Calculated properties

## loss of one H atom from adsorbed NCHO to the Cu(111) surface, leaving NCO* and H*
rev-vdW-DF2 results
remark: this method missed its lab check
reaction barrier measured from the adsorbed reactant: 1.00 eV

## amorphous SiO2 with a surface OH density of 4.1 nm⁻², Zr atom (in C12H34N4Zr; bonded to 4 N, and to O of the surface) of reacted Zr(NEtMe)4 (turned into C12H34N4Zr (with H2 from the slab, on O)), coverage 0.69 per nm²
PBEsol ΔSCF on r²SCAN+rVV10 geometries results
remark: not checked against measurements; one small patch, and a learned potential made the glass; the surface is metastable, as it has a lower form; other products may be lower; less sure for a transition metal in a compound
core-level Zr 3d5/2 binding-energy shift (relative to Zr bonded to 4 N in gaseous Zr(NEtMe)4): 1.79 eV

## reaction CH3C(CH2)CH3* → CH3C(CH2)CH2* + H* on Ru/Si-terminated CsCl-type RuSi(110)
RPBE//rev-vdW-DF2 results
remark: the reactant is unbound in this method, so this means little
reaction barrier measured from the adsorbed reactant: 0.99 eV

## non-polar orthorhombic (Pbcn) HfO2, clamped to the polar phase's (111) plane at +2% biaxial strain, in its own lowest orientation
HSE06 on r²SCAN+rVV10 geometries results
remark: not checked against measurements
computed energy gap: 6.48 eV